Crystal	Symmetry	System	Theory	Remark	Result
Si<sub>0.5</sub>Ge<sub>0.5</sub>(100)-(2×1):H (1 H per dimer atom)	-	reaction Ge-H* + BuSH → Ge-SBu* + H2 (BuSH = butanethiol), surface cell area 1.22 nm², p = 10 Pa	transition-state theory on HSE06-D3(BJ)//r2SCAN+rVV10	r2SCAN+rVV10 missed its lab check on sticking probabilities; one random arrangement of the alloy; with estimated vibrations	lg(k/s⁻¹) for the reaction starting from the adsorbed state, 250 °C -4.7
gaseous As(CF3)3⁺	-	doublet, cation of: tris(trifluoromethyl)arsine	ωB97X-D3(BJ)	-	Hirshfeld partial charge on arsenic 0.48 e; Hirshfeld charge on each trifluoromethyl ligand 0.17 e; Hirshfeld spin density on As 0.72; Hirshfeld spin population on each trifluoromethyl ligand 0.09
gaseous ReO2F3⁻	-	doublet, anion of: trifluorodioxorhenium	ωB97X-D3(BJ)	-	Hirshfeld partial charge on rhenium 0.69 e; Hirshfeld partial charge on each oxygen atom -0.38 e; minimum Hirshfeld atomic charge q(F) -0.32 e; most positive fluorine Hirshfeld atomic charge -0.29 e; Hirshfeld spin density on Re 0.71; Hirshfeld N<sub>α</sub> − N<sub>β</sub> for each O atom 0.07
C dangling bond (backed by three Si, a C adatom over a second-layer C) near the interface of nitrided SiO2 on the polar faces of 4H-SiC	-	0.5 Å into the amorphous SiO2 from interface 1, the Si face, (0001), of 4H-SiC against nitrided SiO2, total charge +1, reaction: C-H + H in a bond of the channel → bare C + H2	HISS	one path at one site in one model; the bonds that change differ from those named; an end point may not be fully relaxed; more than one step, with one saddle converged; the path dips below its end; the same calculation in HSE06 missed its lab check	reverse barrier 1.46 eV
adsorbate-free Ta(110)	-	C atom (in C2H3O; bonded to O and C, and to 3 Ta of the surface) of reacted acetic acid (split into C2H3O (on Ta) and OH (on Ta)), 0.81 nm⁻² coverage	PBEsol ΔSCF on r2SCAN+rVV10 geometries	other products may be lower	Fermi-referenced C 1s XPS binding energy calibrated to a single measured peak 284.90 eV
bare TiN(100)	-	ordered monolayer of the thiol C12H10S (R-SH → RS* + ½ H2, R = biphenyl-4-yl)	rev-vdW-DF2	this kind of calculation missed its lab check	surface coverage that minimizes the energy per molecule (out of 3.2, 3.74 and 4.48) 3.20 molecules/nm²
tetragonal (P42/nmc) HfO2 with La on 12.5% of the cation sites and compensating vacancies on 3.12% of the O sites, with the dopants clustered on neighbouring sites	-	no external stress, supercell composition Hf<sub>28</sub>La<sub>4</sub>O<sub>62</sub>	LDA	the same calculation in r2SCAN+rVV10 missed its lab check; the tetragonal cell is distorted, and is tetragonal only on average	orientationally averaged static dielectric constant, clamped cell 27.4; smallest principal component of the clamped static dielectric tensor 22.7; middle eigenvalue of the static dielectric tensor at fixed strain 26.1; highest principal component of the static clamped-strain permittivity 33.4
isolated neutral Co–Ba atom pair	-	head-on approach along the lowest potential curve found, at the stated c.m. energy	scalar-relativistic ωB97M-V	not checked against measurements	minimum interatomic separation R<sub>min</sub> in a collision at 1 eV 1.936 angstrom; minimum interatomic separation R<sub>min</sub> in a collision at 3 eV 1.742 angstrom; minimum interatomic separation R<sub>min</sub> in a collision at 10 eV 1.530 angstrom; minimum interatomic separation R<sub>min</sub> in a collision at 30 eV 1.320 angstrom; minimum interatomic separation R<sub>min</sub> in a collision at 100 eV 1.075 angstrom; minimum interatomic separation R<sub>min</sub> in a collision at 300 eV 0.860 angstrom
gas-phase reaction As(OiPr)3 → As(OH)(OiPr)2 + propene	-	-	transition-state theory on ωB97M-V//PBE0-D3(BJ)	not checked against measurements	log10 of the high-pressure-limit rate constant in s⁻¹ at 200 °C -13.2; log10 of the high-pressure-limit rate constant in s⁻¹ at 300 °C -8.4; log10 of the high-pressure-limit rate constant in s⁻¹ at 400 °C -5.1
α-Al<sub>2</sub>O<sub>3</sub>	R-3c, No. 167	O self-interstitial neighboring an O self-interstitial, charge +2, spin 1, about C1 symmetry, nucleus: O with 1 O at 1.38 Å and 2 Al at 1.83 to 1.87 Å, 3.19 Å from the atom with the most spin	HSE06	-	isotropic part of the ¹⁷O hyperfine tensor -1.47 MHz; ¹⁷O dipolar hyperfine coupling T (A∥ = a<sub>iso</sub> + 2T) -7.13 MHz; e²qQ/h for ¹⁷O -18.8 MHz; EFG asymmetry (V<sub>xx</sub> − V<sub>yy</sub>)/V<sub>zz</sub> 0.41; ∫(ρ↑ − ρ↓) dV over the atom's Voronoi cell 0.050 electrons; integrated s spin density inside the atomic PAW sphere 0.001 electrons
a-SiO<sub>2</sub> with a low mass density	-	reaction Si-O + HF → Si-F + H-O of one molecule with one Si-O bond, at the saddle point for breaking a typical 1.62 Å bond between the Si under attack (4 O neighbors) and the leaving O (2 Si neighbors, bond angle 125°)	r2SCAN+rVV10	the glass is a bond-switching model; the attacked bond doesn't fully break	Bader effective charge of the Si being attacked 3.27 e; AIM charge on the departing oxygen atom -1.58 e; net atomic charge of the molecule's F from Bader analysis -0.81 e; net atomic charge of the transferred H from Bader analysis 0.70 e
wurtzite AlN with In on 16.7% of the cation sites, with the dopants filling adjacent basal planes in turn	-	stress-free, Al40In8N48 cell	HSE06	the same calculation in r2SCAN+rVV10 missed its lab check	thickness coupling coefficient kt² 5.3 %